{"formula": "clean Si(100)-p(2×2) surface with asymmetric dimers", "case": "Zr atom (bonded to 3 N and 5 C, and to Si of the surface) of intact adsorbed ZrCp(NMe2)3, adsorption density 0.85 nm⁻²", "xc": "PBEsol ΔSCF on r²SCAN+rVV10 geometries", "remark": "its lab check passed, but had no case like this; partly dissociated, with a bond stretched by over 18%; its calibration, in a metal, may not carry over; less sure, as electrons probably drifted into a level that the hole pulls down; less sure for a transition metal in a compound", "Zr 3d5/2 XPS peak position on a binding-energy scale zeroed at the adsorbate-free surface's vacuum level and calibrated with one measured line [eV]": 185.95}
{"formula": "ZrO₂(-111) (monoclinic, hydroxylated, bridging OH at 4.5 nm⁻²)", "case": "surface Zr atom (bonded to 6 O, and to Cl of the adsorbate; 1.6 Å below the adsorbate-free surface's top heavy atom) beside intact adsorbed SiMe3Cl, adsorption density 0.75 nm⁻²", "xc": "HSE06 ΔSCF on r²SCAN+rVV10 geometries", "remark": "its lab check passed, but had no case like this; its calibration, in a metal, may not carry over; at best metastable, as a reacted form is lower; less sure for a transition metal in a compound", "Zr 3d5/2 XPS peak position on a binding-energy scale zeroed at the adsorbate-free surface's vacuum level and calibrated with one measured line [eV]": 185.93}
{"formula": "β-Si3N4(0001) with 6.0 NH2 and 6.0 NH per nm²", "case": "Zr atom (in C6H18N3Zr; bonded to 3 N, and to 2 N of the surface) of the adsorbed product of the step N-H* + Zr(NMe2)4 → N-Zr(NMe2)3* + HNMe2, coverage 0.67 per nm²", "xc": "PBEsol ΔSCF on r²SCAN+rVV10 geometries", "remark": "its lab check passed, but had no case like this; its calibration, in a metal, may not carry over; the product may have lower forms; less sure for a transition metal in a compound", "Zr 3d5/2 XPS peak position on a binding-energy scale zeroed at the adsorbate-free surface's vacuum level and calibrated with one measured line [eV]": 183.86}
{"formula": "amorphous HfO₂ bearing 6.7 OH groups per square nanometer", "case": "Zr atom (bonded to 3 N and 5 C, and to O of the surface) of intact adsorbed ZrCp(NMe2)3, adsorption density 0.84 nm⁻²", "xc": "r²SCAN ΔSCF on r²SCAN+rVV10 geometries", "remark": "its lab check passed, but had no case like this; one small patch, and a learned potential made the glass; its calibration, in a metal, may not carry over; a bond of the surface opens; less sure for a transition metal in a compound", "Zr 3d5/2 XPS peak position on a binding-energy scale zeroed at the adsorbate-free surface's vacuum level and calibrated with one measured line [eV]": 185.30}